Within optB88-vdW//rev-vdW-DF2, the reaction HCOOH* → HCOO* + H* on Mo(110) precovered with 2.3 (Cp) per nm² (1.75 nm² cell) (remark: the same calculation in rev-vdW-DF2 missed its lab check on clean surfaces' barriers; the clean surface's cell may differ in width) is found to have an ETS(covered) − ETS(clean), both relative to the gas phase of -0.07 eV.
an O vacancy holding one H in amorphous InGaZnO4 (mean over sites) was studied in HISS (remark: a learned potential made the glass; not checked against measurements; leaves out sites that trap nothing, so probably too deep for the whole film; some of its traps are shallow in r2SCAN, and may ionise in a larger cell), where its (-1/+1) defect level below the bottom of the conduction band equals -0.53 eV and its CTL (+1/-1) depth from the CBM, including any downhill hop at each charge equals -0.58 eV.
Within HSE06//r²SCAN+rVV10, the removal of one surface atom as SiF(g) on OH-terminated 4H-SiC(0001) (one OH per surface Si) with 3.1 OH/nm² replaced by F (lateral cell area of 0.98 nm²) (remark: not checked against measurements; an upper bound; on the hexagonally stacked one of this polytype's two terraces; the starting surface has a lower form) is found to have a removal energy of the most easily removed site found, with surface species providing any ligands of 9.53 eV.
the reaction of adsorbed WBr5 with adsorbed BH2 to form adsorbed WBr4 and BH2Br on W(110) was studied in rev-vdW-DF2 (remark: this method puts whole depositions too far uphill), where its surface reaction energy ΔE, each adsorbate in its own cell equals -0.19 eV.
Within r2SCAN, an O atom (bonded to 3 Ga at 1.90 to 2.13 Å) in glassy Ga2O3 (quenched, defect-free, sample ID 4) (remark: such values missed their lab check; a learned potential made the glass) is found to have a C_Q (e²qQ/h) of ¹⁷O of 5.23 MHz and an asymmetry ηQ of the quadrupole coupling tensor of 0.20.
the reaction SiClI3* → SiI3* + Cl* on Si/Ti-terminated C54-TiSi2(131) (axes a < b < c) was studied in RPBE//rev-vdW-DF2 (remark: it probably has a faster way to split; only an estimate, as no saddle converged; a reactant or product has no intact minimum), where its apparent activation energy relative to the gas-phase reactant equals -0.81 eV.
Hydrogen at an interstitial site neighboring a vacant indium site in bixbyite In2O3 (space group Ia-3) (charge -1, spin 1/2, on the In site with 6 O at a mean 2.19 Å, about C1 symmetry, nucleus: In with 6 O at 2.06 to 2.29 Å, 2.29 Å from the atom with the most spin) was studied in DD-PBE0 on HSE06 geometries (remark: this charge is never the stable one), where its atomic spin population (Voronoi partitioning) equals -0.005 electrons.
AlH* + * → Al* + H* on Rh(111), with * a surface site was studied in optB88-vdW//rev-vdW-DF2 (remark: the same calculation in rev-vdW-DF2 missed its lab check; an earlier saddle may be higher), where its activation barrier relative to the adsorbed reactant equals 0.17 eV.
the gas-phase dissociation Si(CF3)F2⁺ → Si(CF3)F⁺ + F was studied in ωB97M-V//ωB97X-D3(BJ) (remark: not checked against measurements), where its 0 K dissociation energy equals 5.76 eV.
Within ωB97M-V//ωB97X-D3(BJ), the gas-phase dissociation GaCl(OEt)⁻ → GaCl + OEt⁻ (remark: not checked against measurements) is found to have a 0 K dissociation energy of 2.55 eV.
Within r²SCAN ΔSCF on HSE06+D3(BJ) geometries, a Sn atom (bonded to 4 O at 2.13 to 2.23 Å and 1 Al at 2.96 Å; 1.9 Å into the SnO from the interface) in a stack of a-Al2O3/SnO(001) (remark: atoms' shifts narrowly missed their lab check; one small model of the interface) is found to have a tin 3d binding energy minus its average over the interior of the SnO of -0.04 eV.
Within PBEsol on HSE06 geometries, a germanium atom occupying an aluminum lattice site in wurtzite AlN (space group P6_3mc) (charge 0, spin 1/2, about Cs symmetry, nucleus: Al with 4 N at 1.89 to 1.90 Å, 5.22 Å from the atom with the most spin, mean of 2 alike) (remark: this charge is never the stable one) is found to have a quadrupole coupling constant CQ(²⁷Al) of 1.72 MHz and an atomic spin population (Voronoi partitioning) of 0.003 electrons.
An ordered monolayer of the thiol C4H10S (R-SH → RS* + H*, R = butyl, H* on a surface anion) on bare (001) surface of the monoclinic polymorph of WO3 (Γ = 3.69 molecules nm⁻², 2/cell) was studied in optB88-vdW on rev-vdW-DF2 geometries (remark: not checked against measurements; protons moved, so the layer isn't quite the equation's product), where its monolayer formation energy per molecule from the uncoated substrate and the vapor (negative values favorable) equals -1.40 eV.
Within HSE06, an arsenic atom occupying an indium lattice site in InAl7N8 (space group Cm) (ordered alloy) (remark: the host's gap may be too narrow) is found to have a (0/+2) defect level above the top of the valence band of 3.24 eV and a (0/+2) defect level below the bottom of the conduction band of 1.31 eV.
the gas-phase ion-pair formation e⁻ + AlH(NMe2) → AlH⁺ + NMe2⁻ + e⁻ was studied in CCSD(T)//ωB97X-D3(BJ) (remark: not checked against measurements), where its 0 K thermochemical threshold energy equals 10.29 eV.
O-deficient, Mg-doped monoclinic ZrO2 (P21/c), 3.12% of cation sites holding Mg and 1.56% of O sites empty for charge neutrality (film constrained in plane to the (001) net of the polar phase, biaxially strained by -1%, own lowest-energy orientation, alloy modeled by one Zr31MgO63 SQS) was studied in LDA (remark: not checked against measurements), where its minimum pseudocubic lattice parameter equals 4.964 Å, its intermediate pseudocubic lattice constant equals 5.151 Å and its longest pseudocubic axis equals 5.287 Å.
Within r²SCAN+rVV10, the reaction O-VOCl2* + H2O → O-VOCl(OH)* + HCl (co-reactant's ligand exchange; following O-H* + VOCl3 → O-VOCl2* + HCl; the grafted V is bonded to one O of the surface) on α-cristobalite SiO2(101) with single silanols (one OH per surface Si) at 4.9 per nm² (1.63 nm² slab cell) is found to have a lower bound on the imaginary vibrational wavenumber of the transition state of 458 cm⁻¹.
Within PBE0-D3(BJ)//ωB97X-D3(BJ), RuH(PF3)2⁻ formation by electron attachment to gas-phase RuH2(PF3)2 with loss of a neutral hydrogen atom (remark: not checked against measurements) is found to have a 0 K thermochemical threshold energy of 0.72 eV.
Within rev-vdW-DF2//r²SCAN+rVV10, the reaction GeH2(g) + Cl* → GeH2Cl* (insertion in a surface bond) at a surface Si atom that is rebonded to a step on Cl-terminated Si(001)-(2×1) stepped surface whose SB step edges are rebonded (4.73 nm² slab cell) (remark: not checked against measurements) is found to have an energy of adsorption before reaction, with negative values for bound states of -1.15 eV and a reaction energy relative to the separated reactants of -1.73 eV.
The reaction GeH4(g) + Cl* → H* + GeH3Cl(g) (exchange with a surface group; the two bonds swap partners) at a surface Si atom on Cl-covered Si0.5Ge0.5(001)-2×1, strained to the lattice of Si (−2.0%) (2.36 nm² cell) was studied in r²SCAN+rVV10 (remark: one random arrangement of the alloy), where its zero-point vibrational energy (ZPVE) correction to the barrier height, measured from the adsorbed state equals 0.00 eV, its ZPE correction to the apparent activation barrier, measured from the separated reactants equals 0.02 eV, its ΔZPE_ads before reaction equals 0.02 eV and its change in zero-point energy from the separated reactants to the separated products equals 0.03 eV.
Within rev-vdW-DF2, the dissociation of Al(N(CH3)2)3F* into Al(N(CH3)2)3* and F* on Al/Ir-terminated IrAl(110) (remark: this method missed its lab check) is found to have an activation barrier relative to the adsorbed reactant of 0.95 eV.
C migration by the interstitial mechanism in TiAl (space group P4/mmm) was studied in r2SCAN (remark: not checked against measurements; run without spin, though r2SCAN would give the crystal moments; reaching this path from the most stable site may cost more), where its Em (3D diffusion, without ZPE) equals 2.69 eV and its migration energy for three-dimensional diffusion including zero-point energy equals 2.65 eV.
Within optB88-vdW//rev-vdW-DF2, NH/CoSi2(111) adlayer system with Si termination (simulation cell of 1.12 nm² in the surface plane) (remark: not checked against measurements; the surface itself rearranges; at best metastable in rev-vdW-DF2; lies above a mixture of thinner and denser layers in rev-vdW-DF2) is found to have an average formation energy per adsorbed species at 13.5 per square nanometre, relative to NH3 and H2 in the gas phase of 0.06 eV.
Within ωB97M-V//ωB97X-D3(BJ), the gas-phase dissociation Ge(vinyl)2 → Ge(vinyl) + C2H3 (remark: not checked against measurements) is found to have a ΔE_diss(0 K) of 3.23 eV.
the gas-phase reaction [ZnMe(OiPr)]2 → 2 ZnMe(OiPr) was studied in PBE0-D3(BJ) (remark: not checked against measurements), where its heat of dissociation at 298 K equals 149.0 kJ/mol and its molar reaction entropy Δ_rS_m at 298 K and 1 bar equals 184 J/(mol K).
A B atom (bonded to 3 F, and to N of the surface) of intact adsorbed BF3 on bare TiN(100) surface (areal coverage of 0.86 per square nanometer) was studied in RPBE ΔSCF on r²SCAN+rVV10 geometries (remark: not checked against measurements), where its B 1s binding energy shift relative to B bonded to 3 F in gas-phase BF3, with the work function of the adsorbate-free surface added equals -5.77 eV.
the gas-phase reaction Sn(NMe2)4 + HF → SnF(NMe2)3 + HNMe2 was studied in PBE0-D3(BJ) (remark: not checked against measurements; the reactants first form a complex; the barrier from the reactants' complex may be much higher), where its ΔH‡ (298 K), one step, relative to separated reactants equals -59.1 kJ/mol and its activation entropy at 298 K and 1 bar for a single step, relative to separated reactants equals -138 J/(mol K).
A free-standing 1.75 nm thick (0001) film of MoP (space group P-6m2) (11 atomic layers, both faces Mo-terminated, with 5.5 H atoms/nm² adsorbed in an ordered layer on the top face) was studied in RPBE on rescaled r²SCAN geometries, where its electronic density of states D(EF) per atom of the conducting material equals 0.576 states/(eV atom).
A tantalum atom occupying an indium lattice site in zinc-blende InP (charge state +2) was studied in HSE06 (remark: from a small supercell, whose images affect the defect strongly), where its Ta–P distance to the 4 nearest P neighbors equals 2.41 Å and its harmonic tantalum–phosphorus stretch constant for the 4 closest phosphorus atoms equals 9.7 eV/Å².
Within rev-vdW-DF2//r²SCAN+rVV10, the reaction O(surface) + Br2(g) → 2 Br(surface) + 1/2 O2(g) on originally bare rutile-type TiO2(110) slab with 3.5 O nm⁻² removed and 2 Br added in place of each (lateral cell area of 1.15 nm²) (remark: not checked against measurements; sensitive to the slab's thickness) is found to have a mean energy change of the reaction on going from zero to this coverage of 0.82 eV.
the third intermediate in the aqueous cleavage of the Ge-Si bond of Ge(OH)2F-SiH3 (a cluster model of SiGe) by HF2⁻ (3 further explicit waters, etchant at 1 mol/L, associative path; at this point: with the bond broken and a new group on the center) was studied in ωB97M-V/SMD//B3LYP-D4, where its q_IAO(central Ge) equals 1.89 e and its intrinsic atomic orbital (IAO) charge of the departing silicon equals -0.27 e.
A surface Ir atom (bonded to H and 9 Ir; 1.2 Å below the adsorbate-free surface's top heavy atom) beside intact adsorbed SiH(NMe2)3 on Ir(111)-(2×2)-O (θ = 1/4, fcc sites) (areal coverage of 0.98 per square nanometer) was studied in r²SCAN on r²SCAN+rVV10 geometries (remark: at best metastable, as a reacted form is lower), where its ground-state partial charge on Ir from Bader analysis equals -0.01 e and its final-state partial charge on Ir from Bader analysis, including the charge of the core hole equals -0.17 e.